DFT results

Calculations on an isolated Au adatom at the B-type step (triangular microfacet) on Re(0001) with transition-state theory on RPBE with r2SCAN+rVV10's prefactor (remark: the same calculation in r2SCAN+rVV10 missed its lab check on barriers) yield a rate per path of hopping on the terrace (25 °C) of 4.6e+09 s⁻¹, a rate per path of hopping on the terrace (100 °C) of 1.4e+10 s⁻¹ and a rate per path of hopping on the terrace (250 °C) of 5.3e+10 s⁻¹.

Calculations on an isolated Sn adatom at the B-type step (triangular microfacet) on Hf(0001) with transition-state theory on r2SCAN+rVV10 with PBEsol's prefactor (remark: this method missed its lab check on barriers; the slab's magnetism may be an artefact) yield a rate per path of hopping on the terrace (25 °C) of 5.5e+08 s⁻¹, a rate per path of hopping on the terrace (100 °C) of 2.8e+09 s⁻¹, a rate per path of hopping on the terrace (250 °C) of 1.8e+10 s⁻¹ and a rate per path of hopping on the terrace (400 °C) of 5.1e+10 s⁻¹.

With transition-state theory on r2SCAN+rVV10 with PBEsol's prefactor, we obtain for a single Cu adatom at a B step (with a triangular microfacet) of Zr(0001) (remark: this method missed its lab check on barriers; the slab's magnetism may be an artefact; only a scale, as the barrier is under 3 kT) a rate per path of hopping on the terrace (100 °C) of 1.2e+11 s⁻¹, a rate per path of hopping on the terrace (250 °C) of 2.6e+11 s⁻¹ and a rate per path of hopping on the terrace (400 °C) of 4e+11 s⁻¹.

With transition-state theory on r2SCAN+rVV10 with PBEsol's prefactor, we obtain for an isolated Sn adatom at the B-type step (triangular microfacet) on Pd(111) (remark: this method missed its lab check on barriers; the slab's magnetism may be an artefact; only a scale, as the barrier is under 3 kT) a rate per path of hopping on the terrace (400 °C) of 1.5e+11 s⁻¹.

Calculations on an isolated V adatom at a close-packed step of the V(110) surface with transition-state theory on RPBE with PBEsol's prefactor (remark: the same calculation in r2SCAN+rVV10 missed its lab check on barriers; functionals disagree on its spin) yield a rate per path of hopping on the terrace (25 °C) of 2.4e+10 s⁻¹ and a rate per path of hopping on the terrace (100 °C) of 6.1e+10 s⁻¹.

With transition-state theory on RPBE with PBEsol's prefactor, we obtain for a single Hf adatom at a close-packed step on the Rh(100) surface (remark: the same calculation in r2SCAN+rVV10 missed its lab check on barriers) a rate per path of hopping on the terrace (25 °C) of 0.00019 s⁻¹, a rate per path of hopping on the terrace (100 °C) of 0.31 s⁻¹, a rate per path of hopping on the terrace (250 °C) of 1400 s⁻¹ and a rate per path of hopping on the terrace (400 °C) of 150000 s⁻¹.

Calculations on a single Ag adatom at a close-packed step of fcc Co(100) with transition-state theory on r2SCAN+rVV10 with RPBE's prefactor (remark: this method missed its lab check on barriers) yield a rate per path of hopping on the terrace (25 °C) of 1.4e+07 s⁻¹, a rate per path of hopping on the terrace (100 °C) of 1.4e+08 s⁻¹, a rate per path of hopping on the terrace (250 °C) of 2.1e+09 s⁻¹ and a rate per path of hopping on the terrace (400 °C) of 9.3e+09 s⁻¹.

Calculations on an isolated Zn adatom at the B-type step (triangular microfacet) on Ir(111) with transition-state theory on r2SCAN+rVV10 (remark: this method missed its lab check on barriers; the program warned about an electronic state; only a scale, as the barrier is under 3 kT) yield a rate per path of hopping on the terrace (400 °C) of 1.3e+11 s⁻¹.

Calculations on an isolated Fe adatom at the B-type step (triangular microfacet) on Ti(0001) with transition-state theory on PBEsol (remark: the same calculation in r2SCAN+rVV10 missed its lab check on barriers; the adatom is metastable, as it's lower once it enters or rearranges the surface; functionals disagree on its spin) yield a rate per path of hopping on the terrace (25 °C) of 1.7e+08 s⁻¹, a rate per path of hopping on the terrace (100 °C) of 1.2e+09 s⁻¹, a rate per path of hopping on the terrace (250 °C) of 1.1e+10 s⁻¹ and a rate per path of hopping on the terrace (400 °C) of 3.7e+10 s⁻¹.

Calculations on a single Zn adatom at a close-packed step on the Nb(110) surface with transition-state theory on RPBE with PBEsol's prefactor (remark: the same calculation in r2SCAN+rVV10 missed its lab check on barriers; the slab's magnetism may be an artefact) yield a rate per path of hopping on the terrace (25 °C) of 2.8e+10 s⁻¹ and a rate per path of hopping on the terrace (100 °C) of 6.2e+10 s⁻¹.